At the r2SCAN, with faces that a learned potential relaxed and DFT didn't level, Pm3Si5 in Fdd2 shows a formation energy of a 5 nm particle, from slabs that a learned potential relaxed and DFT didn't of -0.523 eV per atom.

According to r2SCAN, with faces that a learned potential relaxed and DFT didn't, DyCr6Ge6 in #38 has a formation energy of a 5 nm particle, from slabs that a learned potential relaxed and DFT didn't of 0.036 eV per atom.

At the r2SCAN+U, with faces that a learned potential relaxed and DFT didn't level, C2/c clinoferrosilite (FeSiO3) shows a formation energy of a 5 nm particle, from slabs that a learned potential relaxed and DFT didn't of -2.377 eV per atom.

At the r2SCAN+rVV10, with faces that a learned potential relaxed and DFT didn't level, LiMn2I6 in C2/m (face: (0 0 1)) shows a formation energy of a 5 nm particle, from slabs that a learned potential relaxed and DFT didn't of -0.765 eV per atom.

According to r2SCAN+U, with faces that a learned potential relaxed and DFT didn't, FeVMoO7 in P-1 has a formation energy of a 5 nm particle, from slabs that a learned potential relaxed and DFT didn't of -1.940 eV per atom.

According to r2SCAN+rVV10, with faces that a learned potential relaxed and DFT didn't, Sc5Hf5Ge6 in #38 has a formation energy of a 5 nm particle, from slabs that a learned potential relaxed and DFT didn't of -0.553 eV per atom.

According to r2SCAN+rVV10, with faces that a learned potential relaxed and DFT didn't, BeGeP2 in #122 (face: (1 1 0)) has a formation energy of a 5 nm particle, from slabs that a learned potential relaxed and DFT didn't of -0.149 eV per atom.

According to r2SCAN, with faces that a learned potential relaxed and DFT didn't, gaspéite (NiCO3) (face: (1 0 0)) has a formation energy of a 5 nm particle, from slabs that a learned potential relaxed and DFT didn't of -1.344 eV per atom.

At the r2SCAN, with faces that a learned potential relaxed and DFT didn't level, layered perovskite Sr2VO4 shows a formation energy of a 5 nm particle, from slabs that a learned potential relaxed and DFT didn't of -2.929 eV per atom.

At the r2SCAN, with faces that a learned potential relaxed and DFT didn't level, BaScO3 in Pm-3m shows a formation energy of a 5 nm particle, from slabs that a learned potential relaxed and DFT didn't of -2.999 eV per atom.

At the r2SCAN+rVV10, with faces that a learned potential relaxed and DFT didn't level, CuZn2GaTe4 in #82 shows a formation energy of a 5 nm particle, from slabs that a learned potential relaxed and DFT didn't of -0.308 eV per atom.

According to r2SCAN+U, with faces that a learned potential relaxed and DFT didn't, CuNbO3 in #12 has a formation energy of a 5 nm particle, from slabs that a learned potential relaxed and DFT didn't of -2.162 eV per atom.

According to r2SCAN, with faces that a learned potential relaxed and DFT didn't, KBaAsO4 in #62 (face: (0 1 1)) has a formation energy of a 5 nm particle, from slabs that a learned potential relaxed and DFT didn't of -2.213 eV per atom.

At the r2SCAN, with faces that a learned potential relaxed and DFT didn't level, CeB2C in #166 shows a formation energy of a 5 nm particle, from slabs that a learned potential relaxed and DFT didn't of -0.424 eV per atom.

According to r2SCAN, with faces that a learned potential relaxed and DFT didn't, Y2O2(O2) in #12 has a formation energy of a 5 nm particle, from slabs that a learned potential relaxed and DFT didn't of -3.098 eV per atom.

According to r2SCAN+rVV10, with faces that a learned potential relaxed and DFT didn't, Al2Se3 in #9 has a formation energy of a 5 nm particle, from slabs that a learned potential relaxed and DFT didn't of -0.869 eV per atom.

At the r2SCAN+rVV10, with faces that a learned potential relaxed and DFT didn't level, In6Se7 in #11 shows a formation energy of a 5 nm particle, from slabs that a learned potential relaxed and DFT didn't of -0.558 eV per atom.

At the r2SCAN, with faces that a learned potential relaxed and DFT didn't level, Ba3Ta2S7 in I4/mmm (face: (0 0 1)) shows a formation energy of a 5 nm particle, from slabs that a learned potential relaxed and DFT didn't of -1.707 eV per atom.

According to r2SCAN, with faces that a learned potential relaxed and DFT didn't, NaBa4Sb3O12 in #229 has a formation energy of a 5 nm particle, from slabs that a learned potential relaxed and DFT didn't of -2.217 eV per atom.

At the r2SCAN, with faces that a learned potential relaxed and DFT didn't level, ReNi2 in #71 shows a formation energy of a 5 nm particle, from slabs that a learned potential relaxed and DFT didn't of 0.292 eV per atom.

At the r2SCAN+rVV10, with faces that a learned potential relaxed and DFT didn't level, ScGa2 in Cmmm shows a formation energy of a 5 nm particle, from slabs that a learned potential relaxed and DFT didn't of -0.402 eV per atom.

At the r2SCAN+rVV10, with faces that a learned potential relaxed and DFT didn't level, Pr12Ni6Bi in #204 (face: (1 0 0)) shows a formation energy of a 5 nm particle, from slabs that a learned potential relaxed and DFT didn't of -0.044 eV per atom.

At the r2SCAN+rVV10, with faces that a learned potential relaxed and DFT didn't level, Cs3Bi7Se12 in Cm shows a formation energy of a 5 nm particle, from slabs that a learned potential relaxed and DFT didn't of -0.628 eV per atom.

At the r2SCAN, with faces that a learned potential relaxed and DFT didn't level, Li2RuO3 in #12 (face: (1 3 1)) shows a formation energy of a 5 nm particle, from slabs that a learned potential relaxed and DFT didn't of -1.623 eV per atom.